Compound, Symmetry, Case, Theory, Formation energy E_f of the defect with charge +1 for a Fermi level at the top of the valence band [eV], Formation energy E_f of the defect with charge 0 for a Fermi level at the top of the valence band [eV]
alpha-PbO2-type SnO2, Pbcn, "interstitial Li, in the growth that favours it most", r2SCAN with HSE06 band edges, -2.83, 0.28